{"formula": "In3MgZr5", "sg": "P63/mcm", "xc": "r2SCAN", "n(Zr 4d) per atom summed over filled states": 3.1, "occupied Zr 4d band centre relative to E_F [eV]": -1.37, "n(In 5s) per atom summed over filled states": 1.2, "occupied In 5s band centre relative to E_F [eV]": -5.99, "n(In 5p) per atom summed over filled states": 2.5, "occupied In 5p band centre relative to E_F [eV]": -2.14}
{"formula": "LaZnAl", "sg": "Pnma", "xc": "r2SCAN", "n(Al 3p) per atom summed over filled states": 2.6, "occupied Al 3p band centre relative to E_F [eV]": -2.01}
{"formula": "Ge4La3Ni4", "sg": "Immm", "xc": "r2SCAN", "n(Ge 4s) per atom summed over filled states": 1.4, "occupied Ge 4s band centre relative to E_F [eV]": -8.72, "n(Ge 4p) per atom summed over filled states": 3.1, "occupied Ge 4p band centre relative to E_F [eV]": -2.73}
{"formula": "CaHfO6Tl2", "sg": "R3", "xc": "r2SCAN", "n(O 2p) per atom summed over filled states": 5.0, "occupied O 2p band center relative to the valence band maximum [eV]": -1.63}
{"formula": "Ba4Mg3", "sg": "R-3m", "xc": "r2SCAN", "n(Ba 5p) per atom summed over filled states": 6.0, "occupied Ba 5p band centre relative to E_F [eV]": -14.53}
{"formula": "B2Hf2MgRu5", "sg": "P4/mbm", "xc": "r2SCAN", "n(Hf 5d) per atom summed over filled states": 2.8, "occupied Hf 5d band centre relative to E_F [eV]": -2.55, "n(Ru 4d) per atom summed over filled states": 7.4, "occupied Ru 4d band centre relative to E_F [eV]": -2.36, "n(B 2p) per atom summed over filled states": 2.4, "occupied B 2p band centre relative to E_F [eV]": -3.99}
{"formula": "FeO7P2", "sg": "P21", "xc": "r2SCAN+U", "n(Fe 3d) per atom summed over filled states": 5.6, "occupied Fe 3d band center relative to the valence band maximum [eV]": -5.49, "n(P 3p) per atom summed over filled states": 1.0, "occupied P 3p band center relative to the valence band maximum [eV]": -5.10, "n(O 2p) per atom summed over filled states": 5.0, "occupied O 2p band center relative to the valence band maximum [eV]": -2.81}
{"formula": "SnSO4", "sg": "Pnma", "xc": "r2SCAN+rVV10", "n(O 2p) per atom summed over filled states": 4.9, "occupied O 2p band center relative to the valence band maximum [eV]": -3.71}
{"formula": "Ba3S6Zr2", "sg": "R-3c", "xc": "r2SCAN+rVV10", "n(Ba 5p) per atom summed over filled states": 6.0, "occupied Ba 5p band centre relative to E_F [eV]": -14.25, "n(Zr 4d) per atom summed over filled states": 2.9, "n(S 3p) per atom summed over filled states": 5.0, "occupied S 3p band centre relative to E_F [eV]": -4.25}
{"formula": "Y3MgAl8", "sg": "P3m1", "xc": "r2SCAN", "n(Y 4d) per atom summed over filled states": 2.3, "occupied Y 4d band centre relative to E_F [eV]": -1.98, "n(Al 3p) per atom summed over filled states": 2.3, "occupied Al 3p band centre relative to E_F [eV]": -3.32}
{"formula": "AlMgRh2", "sg": "P4/mmm", "xc": "r2SCAN", "n(Rh 4d) per atom summed over filled states": 8.7, "occupied Rh 4d band centre relative to E_F [eV]": -2.32, "n(Al 3p) per atom summed over filled states": 2.1, "occupied Al 3p band centre relative to E_F [eV]": -3.70}
{"formula": "Zr2FePdSb2", "sg": "I-42d", "xc": "r2SCAN", "n(Sb 5s) per atom summed over filled states": 1.5, "occupied Sb 5s band center relative to the valence band maximum [eV]": -10.13, "n(Sb 5p) per atom summed over filled states": 3.7, "occupied Sb 5p band center relative to the valence band maximum [eV]": -3.47}
{"formula": "polarite (BiPbPd2)", "xc": "r2SCAN", "n(Pd 4d) per atom summed over filled states": 9.4, "occupied Pd 4d band centre relative to E_F [eV]": -2.90, "n(Pb 6s) per atom summed over filled states": 1.7, "occupied Pb 6s band centre relative to E_F [eV]": -8.33, "n(Pb 6p) per atom summed over filled states": 2.3, "occupied Pb 6p band centre relative to E_F [eV]": -3.13}
{"formula": "2H delafossite AgInO2", "xc": "r2SCAN", "n(O 2p) per atom summed over filled states": 5.0, "occupied O 2p band center relative to the valence band maximum [eV]": -3.11}
{"formula": "(NH4)2Zn2P6O18·8H2O", "sg": "P-1", "xc": "r2SCAN+rVV10", "n(N 2p) per atom summed over filled states": 4.2, "occupied N 2p band center relative to the valence band maximum [eV]": -6.70, "n(H 1s) per atom summed over filled states": 0.4, "occupied H 1s band center relative to the valence band maximum [eV]": -6.73, "n(Zn 3d) per atom summed over filled states": 10, "occupied Zn 3d band center relative to the valence band maximum [eV]": -3.12}
{"formula": "B2O6SbTl", "sg": "Cc", "xc": "r2SCAN", "n(Sb 5p) per atom summed over filled states": 1.1, "occupied Sb 5p band center relative to the valence band maximum [eV]": -5.61, "n(B 2p) per atom summed over filled states": 1.1, "occupied B 2p band center relative to the valence band maximum [eV]": -5.06, "n(O 2p) per atom summed over filled states": 5.0, "occupied O 2p band center relative to the valence band maximum [eV]": -3.01}